## CaY2Pt3 in P4/mmm, on the lattice of CaSc2Pt3
PBEsol results
ρλ figure of merit for c-axis transport: 9.885 10⁻¹⁶ Ω m²

## BaSrCa2Li in P4/mmm
r2SCAN results
ρλ figure of merit for c-axis transport: 21.18 10⁻¹⁶ Ω m²

## AgLaPt in P4/nmm, on the lattice of MgLaPt
r2SCAN results
ρλ figure of merit for c-axis transport: 17.00 10⁻¹⁶ Ω m²

## TaMo2W3 in P4/mmm, on the lattice of TaNb2W3
r2SCAN results
ρλ figure of merit for c-axis transport: 10.24 10⁻¹⁶ Ω m²

## ZrMo in P4/nmm
r2SCAN+D3(BJ)-ATM results
ρλ figure of merit for c-axis transport: 13.11 10⁻¹⁶ Ω m²

## ZnNi2Si2 in I4/mmm
PBEsol results
ρλ figure of merit for c-axis transport: 7.789 10⁻¹⁶ Ω m²

## V2Cu2C in R-3m
r2SCAN results
ρλ figure of merit for c-axis transport: 11.81 10⁻¹⁶ Ω m²

## SrCuPdGa2 in I-4m2
PBEsol results
ρλ figure of merit for c-axis transport: 16.25 10⁻¹⁶ Ω m²

## V4W in R-3m
r2SCAN results
ρλ figure of merit for c-axis transport: 5.848 10⁻¹⁶ Ω m²

## Ta2Mo2CN in P-3m1
r2SCAN results
ρλ figure of merit for c-axis transport: 12.61 10⁻¹⁶ Ω m²

## ScTaP in P4/nmm
r2SCAN results
ρλ figure of merit for c-axis transport: 28.33 10⁻¹⁶ Ω m²

## Pt4SiP in R-3m
r2SCAN results
ρλ figure of merit for c-axis transport: 8.267 10⁻¹⁶ Ω m²

## V4MoAl in P4/mmm
r2SCAN results
ρλ figure of merit for c-axis transport: 16.18 10⁻¹⁶ Ω m²

## TaWGe in P4/nmm, on the lattice of TaVGe
r2SCAN results
ρλ figure of merit for c-axis transport: 24.26 10⁻¹⁶ Ω m²

## Ti2C in P-3m1
PBEsol results
ρλ figure of merit for c-axis transport: 26.18 10⁻¹⁶ Ω m²

## CaTaIr in P4/nmm, on the lattice of CaHfIr
r2SCAN results
ρλ figure of merit for c-axis transport: 72.21 10⁻¹⁶ Ω m²